Task: estimate the HSE06 on r2SCAN+rVV10 geometries result for t-ZrO2:Mg (P42/nmc) with 6.25% Mg on the cation sublattice and 3.12% charge-compensating V_O on the O sublattice (Zr30Mg2O62 SQS supercell, one configuration, matched to the polar phase's (111) plane at +2% biaxial strain, own lowest-energy orientation) (remark: not checked against measurements; the tetragonal cell is distorted, and is tetragonal only on average).
Answer: computed band gap (counting any defect levels) 5.45 eV